Task: estimate the r²SCAN on r²SCAN+rVV10 geometries result for a surface O atom (bonded to H and Si, and to Al of the adsorbate; donating an H bond to O; 0.1 Å below the adsorbate-free surface's top heavy atom) beside intact adsorbed AlMeCl2 on OH-terminated α-cristobalite SiO2(101) bearing 4.9 single Si–OH groups per square nanometer (areal coverage of 0.61 per square nanometer).
Answer: Bader charge of O (ground state) -1.55 e and Bader charge of O (with the core hole, counting its charge) -0.95 e

Task: estimate the transition-state theory on HSE06-D3(BJ)//r²SCAN+rVV10 result for the reaction O-H* + Hf(OtBu)4 → O-Hf(OtBu)3* + tBuOH (Hf(OtBu)4 = tetrakis(tert-butoxo)hafnium) on a-Al2O3 with an OH site density of 7.2 sites/nm² (in-plane cell area 2.22 nm², pressure of the gas 10 Pa) (remark: r2SCAN+rVV10 missed its lab check on sticking probabilities; an approximate top, which may be no true saddle; one patch of a glass that a learned potential made; other bonds change too; the slab has a lower form).
Answer: log10 of the reverse rate constant in s⁻¹ (250 °C) 10.5 and log10 of the reaction probability per collision (250 °C) 0.0